DFT results

crystal & case & method & remark & infrared intensity (per cell, field normal to the surface) [km/mol] \\
\hline
hydroxylated α-cristobalite SiO$_{2}$(101) (single silanols, 4.9 OH/nm²) & band of the Si-O stretch of OH bonded to Si (mixed with the motion of the slab's own bonds; the lower in wavenumber of 2 such; one mode per cell) at the reacting site before the step O-HfCl3* + N2H4 → O-HfCl2(NHNH2)* + HCl (earlier: HfCl4 binds at O-H and loses Cl as HCl), 1.6 nm² surface cell & PBEsol & not checked against measurements & 80 \\